Calculated properties

DFT-r2SCAN predicts that the (10-13) surface of hexagonal GaP has a surface energy of 1.01 J m-2. Experimentally, GaP (F-43m) has a surface energy of 2 J/m² (single crystal, (111) face, indentation bend fracture). DFT-r2SCAN gives Ac3Os in C2/m, No. 12 an E_f of -0.10 eV atom⁻¹.